{"compound": "underdense amorphous InGaZnO4 of density 4.75 g/cm³", "system": "O atom (bonded to 2 Ga and 1 Zn; 3.97 Å from the defect) at interstitial H (charge -1; as H on metal; nearest metals In at 1.9 Å, In at 2.1 Å, In at 2.8 Å, In at 2.8 Å and Zn at 2.9 Å)", "method": "LAK on r2SCAN geometries", "remark": "such values missed their lab check; a learned potential made the glass; the structure isn't a minimum in HSE06; usually not the lowest form at this charge", "¹⁷O quadrupolar coupling constant C_Q [MHz]": 5.03}